Computed values

A (10-2)-oriented surface of ordered Sr₀.₅Ca₀.₅O₂ [C2] (O termination above O and SrCa) was studied in r²SCAN, where its mean of the two principal surface stresses (tension positive) equals -0.5 N/m. A (100)-oriented surface of ZrO₂ [P4₂/nmc] (ZrO₂ termination above ZrO₂, from the bulk band edges) was studied in r²SCAN, where its ionization potential equals 5.98 eV.